{"formula": "PdSBr", "sg": "C2/m", "xc": "r2SCAN+rVV10", "remark": "doubtful", "harmonic mean of the directional hole effective masses [m₀]": 1.352}
{"formula": "hexagonal-diamond Ge", "sg": "P63/mmc", "xc": "hybrid DFT (HSE06)", "calculated bandgap energy [eV]": 0.3}
{"formula": "C3H8ClNO4", "sg": "P2_1/c", "case": "at a pressure of 4 GPa", "xc": "r2SCAN+D3(BJ)-ATM", "remark": "doubtful", "harmonic mean of the directional hole effective masses [m₀]": 3.511}
{"formula": "SrPt3B", "sg": "P4mm", "xc": "DFT (r2SCAN)", "incompressibility [GPa]": 157}
{"formula": "PF3", "sg": "Ama2", "case": "-0.75% equibiaxial strain in (100)", "xc": "r2SCAN+D3(BJ)", "volume per atom [Å^3/atom]": 16}
{"formula": "V-In compound V5In", "sg": "Cmmm", "xc": "HISS+SOC", "volume per atom [Å^3/atom]": 14}
{"formula": "Zr4S2Se5Te", "sg": "P3m1", "xc": "DFT (LDA)", "volume per atom [Å^3/atom]": 23}
{"formula": "In4GaN2As3", "sg": "Cm", "xc": "hybrid DFT (HSE06)", "calculated bandgap energy [eV]": 0.0}
{"formula": "Ga9In3N2", "sg": "P-3m1", "xc": "HISS", "volume per atom [Å^3/atom]": 18}
{"formula": "indium sulfide InS", "sg": "Pnnm", "xc": "TASK", "onset energy of strong light absorption (abs. coeff. 10/μm) [eV]": 2.857, "reflectivity at 589 nm [%]": 22.68, "index of refraction n for 589 nm light": 2.819, "index of refraction n for 193 nm light": 2.084, "optical constant k at λ = 193 nm": 1.779}
{"formula": "tin titanium selenide SnTiSe4", "sg": "P-42c", "case": "at a pressure of 3 GPa", "xc": "DFT (r2SCAN)", "lattice constant a [Å]": 5.521, "c-axis lattice parameter [Å]": 10.55, "ρ [g/cm³]": 4.980, "mean nearest-neighbor separation [Å]": 2.410, "smallest first-neighbour distance of selenium [Å]": 2.387, "largest Se–ligand distance in the first coordination shell [Å]": 2.528}
{"formula": "ScIn6GaN8", "sg": "P3m1", "xc": "DFT (LDA)", "volume per atom [Å^3/atom]": 14}
{"formula": "LaScAl2O6", "sg": "P-3m1", "case": "+1.5% uniaxial strain along [11-20]", "xc": "G0W0+BSE", "remark": "doubtful", "binding energy of the lowest Q = 0 exciton [eV]": 0.625}
{"formula": "Hg3Zn2S5", "sg": "I-4m2", "xc": "hybrid DFT (HSE06)", "onset energy of strong light absorption (abs. coeff. 10/μm) [eV]": 2.691, "reflectivity at 589 nm [%]": 22.73, "index of refraction n for 589 nm light": 2.770, "optical constant k at λ = 589 nm": 0.354, "index of refraction n for 193 nm light": 2.723, "optical constant k at λ = 193 nm": 1.042}
{"formula": "Fe-Co-Ni compound Fe5Co2Ni", "sg": "I4/mmm", "case": "+1% equibiaxial strain in (001)", "xc": "DFT (r2SCAN)", "lattice constant a [Å]": 5.740, "c-axis lattice parameter [Å]": 5.629, "ρ [g/cm³]": 8.161, "mean nearest-neighbor separation [Å]": 2.470, "smallest first-neighbour distance of nickel [Å]": 2.470, "largest Ni–ligand distance in the first coordination shell [Å]": 2.470}
{"formula": "SiSe2", "sg": "P2_1/c", "case": "uniaxial [010] strain of -2%", "xc": "DFT (r2SCAN)", "strain energy [meV per atom]": 0.699, "axial stress under uniaxial loading (tensile positive) [GPa]": -0.412}